Calculated properties

Pd2AuAl2 in Cmc21
functional: r2SCAN
interband ε_2 at 3 eV: 11
interband ε_2 at 5 eV: 6.0

Rb2(PF6)F2 in C2/m
functional: HSE06
calculated lowest direct bandgap: 4.37 eV

Cu6OF11 in P1
functional: r2SCAN
oxygen electric field gradient (V_zz): -16.0 ×10²¹ V/m²
EFG asymmetry (O): 0.73
O quadrupolar coupling constant C_Q (absolute value): 9.89 MHz
highest NQR transition frequency for O: 2.73 MHz

Pt5Au in P4/mmm
functional: r2SCAN
magnetization M: 0.25 μB per atom

Ba8Zn2Ga in C2/m
functional: r2SCAN
plasma frequency: 1.59 eV
v_F,rms: 2.13 ×10⁵ m/s
ρλ: 45.0 ×10⁻¹⁶ Ω m²
minimum plasma energy ħω_p: 1.30 eV
highest plasma frequency ω_p in any direction: 1.94 eV
figure of merit ρλ along the optimal transport axis: 31.2 ×10⁻¹⁶ Ω m²

Mg3Pd2Ag2 in C2/m
functional: r2SCAN
reflection dip wavelength λ_dip: 400 nm
R_min at the reflectivity dip: 38 %

GdCuGe in P63/mmc
functional: r2SCAN
d(log moment)/d(log volume): 0.03
modulus of hydrostatic compression: 89.7 GPa

KCeAgSe3 in P21/m
functional: HSE06
calculated lowest direct bandgap: 1.15 eV
bandgap calculated with spin–orbit coupling (SOC): 0.97 eV
calculated minimum direct band gap with spin-orbit coupling: 1.02 eV

HfZr2In in P4/mmm
functional: r2SCAN
interband ε_2 at 3 eV: 19
interband ε_2 at 5 eV: 10

Nd2BiN in P4/nmm
functional: r²SCAN+rVV10
plasma frequency: 1.35 eV
v_F,rms: 3.83 ×10⁵ m/s
ρλ: 108 ×10⁻¹⁶ Ω m²
minimum plasma energy ħω_p: 1.31 eV
highest plasma frequency ω_p in any direction: 1.43 eV
figure of merit ρλ along the optimal transport axis: 97.2 ×10⁻¹⁶ Ω m²

Rb2Y2NpO6 in C2/m
functional: r2SCAN
Np-projected spin moment magnitude from a calculation with spin-orbit coupling: 2.45 μB

Na2LaBiO4 in P2/m
functional: r²SCAN shifted to the HSE06 gap+SOC
calculated absorption edge offset above E_g: 0.53 eV
photon energy hν at the 10 per micron onset of direct absorption: 3.80 eV
α_dir(589 nm): 0.00 per μm
ideal PCE at 0.5 μm absorber thickness (direct transitions only): 4.2 %